formula  space group  case  theory  remark  result  expt.
ordered ZnSnAs0.5P1.5  C2  -  hybrid DFT (HSE06)  -  calculated energy gap 1.4 eV  -
LiFeP  P4/nmm  -  DFT (PBEsol)  -  net spin moment 0.0 μB per atom  -
beta1-Ni3Si  -  -  r2SCAN+rVV10  -  imaginary part of the interband dielectric function averaged over 800–2500 nm 52.2; average C_abs/V of a small sphere in water (λ = 700–1350 nm) 2.16 μm² per μm³; average C_abs/V of a small sphere in water (λ = 400–700 nm) 15.7 μm² per μm³  -
Ca2Pt6Si  C2/m  -  Meep, on r2SCAN  -  wire grid polarizer contrast ratio at 365 nm 25.9 dB; WGP transmittance at 365 nm 66 %  -
MnVSbO6  Pbcn  -  r2SCAN+U  -  shear modulus μ 72 GPa; E-modulus 187 GPa  -
SmMnSbO  P4/nmm  -  Boltzmann equation in r2SCAN  -  wave-like tunneling fraction of the lattice thermal conductivity at 300 K from the Boltzmann transport equation with r2SCAN 1.51 %; mean phonon Γ/ω (r2SCAN, 300 K) 1.2 %  -
TiCr2AlC2  P63/mmc  -  DFT (r2SCAN)  -  crystal density 5.04 g/cc; decomposition energy (negative if stable) -10 meV/atom; cohesive energy 5.51 eV atom⁻¹; density of states at the Fermi energy 0.37 per eV per atom  density 5.04 g/cm³ (ceramic)
KGa3  I-4m2  -  hybrid DFT (HSE06)  -  calculated Eg (direct) 0.68 eV  -
SrMn2O(PO4)2  C2  -  Boltzmann equation in r2SCAN+U  -  κC/(κP + κC) at T = 300 K (r2SCAN+U phonon BTE) 13.29 %; mean relative phonon linewidth at 300 K (BTE, r2SCAN+U) 2.61 %  -
kotulskite (PdTe)  P63/mmc  (21-30) facet  DFT (PBEsol)  -  work function Φ 4.8 eV  -
ordered Ge0.5Si0.5O2  I-4  -  DFT (r2SCAN)  -  net spin moment 0.0 μB per atom  -
ZnGaAsS  R3m  -  Boltzmann equation in r2SCAN  -  wave-like tunneling fraction of the lattice thermal conductivity at 300 K from the Boltzmann transport equation with r2SCAN 0.54 %; r2SCAN anisotropy ratio (max/min) of the lattice thermal conductivity κL at 300 K 1.02; lowest directional κL at 300 K (r2SCAN) 19.94 W/m·K; mean phonon Γ/ω (r2SCAN, 300 K) 1.4 %; BTE-calculated mean phonon thermal conductivity κph at 300 K using the r²SCAN functional 20.26 W/m·K  -
Li2TiN2  P-3m1  -  DFT (r2SCAN)  -  clamped-ion dielectric permittivity ε(∞) 8.83; lowest Γ-point optical vibrational wavenumber 112 cm⁻¹; highest zone-centre vibrational frequency including the LO shift 738 cm⁻¹; mean polar phonon frequency 114 cm⁻¹  -
Sc3MgRu2  P4/mmm  -  DFT (r2SCAN)  -  product λ⟨ω²⟩ of EPC constant and mean square phonon frequency 120 meV²; logarithmic average phonon frequency ω_log in r2SCAN, including any spin-orbit correction 18.5 meV  -
TmAg2In  Fm-3m  -  DFT (r2SCAN)  4f levels left out  calculated energy gap 0.0 eV  -
Ag4HgGe2S7  Cc  -  DFT (r2SCAN)  -  crystal density 5.24 g/cc; decomposition energy (negative if stable) 3 meV/atom; cohesive energy 3.18 eV atom⁻¹  density 5.321 g/cm³ (monoclinic, X-ray density)
PtSbS  P213  compare: mixture  RPBE against the same mixture relaxed again  -  energy above the competing-phase mixture (RPBE) 41 meV/atom  -
MgNiAl3  P4/mmm  (110) surface, no spin  DFT (r2SCAN)  -  E_surf 1.2 J/m2  -
Ho2MgGeO6  P21/c  -  DFT (r2SCAN)  4f moments left out  net spin moment 0.0 μB per atom  -
chalcopyrite CdGeP2  -  gap: own, wavelength: 589, thickness: 500  r2SCAN with independent particles and HSEsol's gap, where absorption reaches 1 per μm  -  threshold energy hν for an absorption coefficient of 1 per micron 1.97 eV  -
Bi6MoO12  P21  (001) surface  DFT (r2SCAN)  -  E_vac − E_VBM 6.2 eV  -
rhombohedral double perovskite Ba2BiSbO6  -  -  r2SCANh  without LO-TO splitting  highest optical phonon frequency at Γ 706 cm⁻¹  -
LiAlSi2O6  C2/c  -  hybrid DFT (HSE06)  without LO-TO splitting  highest optical phonon frequency at Γ 1113 cm⁻¹  -
rock-salt PbTe  -  -  optB86b-vdW  -  heat of formation -0.4 eV atom⁻¹  formation enthalpy -70.91 kJ/mol, or -0.36749 eV/atom (altaite, 298 K)
sphalerite ZnTe  -  -  r2SCAN+rVV10 with the gap of HSE06, with independent particles  -  maximum principal long-wavelength index of refraction 2.73; Wemple–DiDomenico oscillator energy 5.0 eV  -
In2ZrSe3(10-1)  P21/m  -  DFT (r2SCAN)  -  E_surf 0.1 J/m2  -
FeIrO4  I41md  -  DFT (r2SCAN)  -  net spin moment 0.0 μB per atom  -
Cs2RuO4  Pnma  gap: HSE06, wavelength: 589, thickness: 200  an independent-particle absorption spectrum (r2SCAN, shifted to HSE06's gap)  -  calculated energy of the absorption threshold above the fundamental gap 0.02 eV; real refractive index (589 nm) 1.91; 589 nm birefringence 0.034  -
Ca5Zn3  I4/mcm  -  DFT (r2SCAN)  -  maximum atomic magnetic moment μ_max 0.19 μB; saturation magnetisation μ_0M_s 0.02 T; absolute spin polarisation at the Fermi level 5 %; E(lowest non-FM order) − E(FM) 10 meV per magnetic atom  -
YGa2  P6/mmm  -  DFT (r2SCAN)  -  phonon-limited resistivity at 300 K along the most conductive direction (r2SCAN, with any spin-orbit correction) 23.11 μΩ·cm  -
Fe13Ge3  Pm-3m  -  OFR2  -  volume 11 Å3/atom  -
CaSnO3  R-3  -  hybrid DFT (HSE06)  -  net spin moment 0.0 μB per atom  -